First-principles data

Al₂SSe₂ in Cc
functional: PBEsol
calculated bandgap: 2.5 eV

ScGaO₃ in P6₃/mmc
functional: optB86b-vdW
calculated minimum vertical band gap: 2.963 eV